{"compound": "near-interface Ti_Si in the SiO2/Si3N4 system", "system": "mixed N/O coordination (1 N, 3 O), 1.1 Å inside a-SiO2 from interface 2", "method": "HSE06", "remark": "one site in one model", "net spin moment (charge state 0) [μB]": 0.00, "length of the Ti atom's shortest bond, to O (charge state 0) [Å]": 1.758, "intrinsic atomic orbital (IAO) charge of the Ti atom (charge state 0) [e]": 1.54}
{"compound": "V_Si near the Si3N4/Si(001) interface", "system": "9.3 Å from interface 1 into the Si, bonded to 4 Si atoms", "method": "HSE06", "remark": "one site in one model", "net spin moment (charge state +2) [μB]": 0.00, "shortest distance across the vacancy, Si-Si (charge state +2) [Å]": 3.14}
{"compound": "H_i near the SiO2/4H-SiC(11-20) interface", "system": "z = 4.3 Å into a-SiO2 (z = 0 at interface 1), nearest bonded atoms 1 O at q = +1 and 1 Si at q = -1", "method": "HSE06", "remark": "one site in one model", "net spin moment (charge state +1) [μB]": 0.00, "length of the H atom's shortest bond, to O (charge state +1) [Å]": 0.966, "intrinsic atomic orbital (IAO) charge of the H atom (charge state +1) [e]": 0.39}
{"compound": "indium vacancy (V_In) close to the interface of arsenic-terminated In0.5Ga0.5As(001) with Al2O3", "system": "In0.5Ga0.5As side of interface 2, 2.3 Å in, lower (001) face of In0.5Ga0.5As with As termination against Al2O3, 4 As first neighbours", "method": "HSE06", "remark": "one site in one model; the defect moves or rebonds away from this site", "net spin moment (charge state 0) [μB]": 1, "shortest distance across the vacancy, As-As (charge state 0) [Å]": 2.48, "largest Hirshfeld spin of one atom, on Ga (charge state 0) [μB]": 0.36}
{"compound": "phosphorus on the indium site near the Al2O3/InP(001) interface (In-terminated InP)", "system": "IF 1, upper cation-terminated (001) InP face against Al2O3, depth 3.0 Å in InP, NN: 4 P", "method": "HSE06", "remark": "one site in one model", "net spin moment (charge state +1) [μB]": 1, "length of the P atom's shortest bond, to P (charge state +1) [Å]": 2.266, "intrinsic atomic orbital (IAO) charge of the P atom (charge state +1) [e]": 0.28, "largest Hirshfeld spin of one atom, on P (charge state +1) [μB]": 0.32}
{"compound": "an O vacancy with added H near the interface of SiO2 on GaN(1-100)", "system": "0.7 Å into the amorphous SiO2 from interface 1", "method": "HSE06", "remark": "one site in one model; the passivant doesn't stay bonded at the defect", "net spin moment (charge state +3) [μB]": 0.00, "length of the H atom's shortest bond, to O (charge state +3) [Å]": 1.019, "intrinsic atomic orbital (IAO) charge of the H atom (charge state +3) [e]": 0.39}
{"compound": "N dangling bond (backed by two Si) with Se in place of the N near the interface of Si3N4 on the polar faces of GaN", "system": "Ga-face (0001) GaN/a-Si3N4 interface 1, 5.4 Å into the Si3N4", "method": "HSE06", "remark": "one site in one model; the defect moves or rebonds away from this site", "net spin moment (charge state +2) [μB]": 0.00, "length of the Se atom's shortest bond, to N (charge state +2) [Å]": 1.845, "intrinsic atomic orbital (IAO) charge of the Se atom (charge state +2) [e]": 0.34}
{"compound": "interstitial H near the Al2O3/As-terminated GaAs(001) interface", "system": "4.4 Å into the amorphous Al2O3 from interface 1, the upper As-terminated (001) face of GaAs against Al2O3, bonded to 1 O at charge +1, bonded to 1 Al at charge -1", "method": "HSE06", "remark": "one site in one model", "net spin moment (charge state +1) [μB]": 0.00, "length of the H atom's shortest bond, to O (charge state +1) [Å]": 0.955, "intrinsic atomic orbital (IAO) charge of the H atom (charge state +1) [e]": 0.37}
{"compound": "iron ad-atom on a free-standing single sheet of hexagonal BN", "method": "HSE06", "remark": "such sites, shapes and spins missed their lab check", "net spin moment (charge -1) [μB]": 3, "distance from the Fe atom to its nearest neighbour, B (charge -1) [Å]": 2.27, "Bader charge of the Fe atom (charge -1) [e]": -0.36}
{"compound": "single O vacancy in the near-interface region of an amorphous Al2O3/(-201)-oriented β-Ga2O3 structure", "system": "interface 1, depth 3.7 Å into a-Al2O3, 3 aluminum neighbors", "method": "HSE06", "remark": "one site in one model", "net spin moment (charge state 0) [μB]": 0.00, "shortest distance across the vacancy, Al-Al (charge state 0) [Å]": 3.02}
{"compound": "O vacancy with 2 La in place of 2 Hf beside it near the interface of orthorhombic HfO2(100) on amorphous SiO2", "system": "in o-HfO2, 0.3 Å away from interface 1", "method": "HSE06", "remark": "one site in one model", "net spin moment (charge state 0) [μB]": 0.00}
{"compound": "V_Ge near the interface of SiO2 on a strain-relaxed Si0.25Ge0.75(001) substrate", "system": "9.0 Å deep in Si0.25Ge0.75 from interface 2, site coordinated by 3 Ge and 1 Si", "method": "HSE06", "remark": "one site in one model", "net spin moment (charge state -3) [μB]": 1, "shortest distance across the vacancy, Ge-Ge (charge state -3) [Å]": 3.09, "largest Hirshfeld spin of one atom, on Si (charge state -3) [μB]": 0.28}